DFT results

Within r2SCAN meta-GGA, ordered Mg0.5Cd0.5Se (R3m) is found to have a V/N of 27.5 Å^3/atom.
Li2MgSnSe3S (P1) was studied in B3LYP, where its V/N equals 25.8 Å^3/atom.